Simulation summary

* aqueous [Fe(C2H3N3)2(H2O)4]²⁺, octahedral, quintet, ligand bound by 2 ring N, protonated at ring N ×2; ligand, in any protonation state: 1,2,4-triazole: B3LYP-D4/C-PCM with no outer waters shortest bond length from Fe to the ligand's ring N 2.147 Å, longest bond length from Fe to the ligand's ring N 2.152 Å, shortest Fe–Ow bond distance 2.172 Å, length of the longest iron–water bond 2.206 Å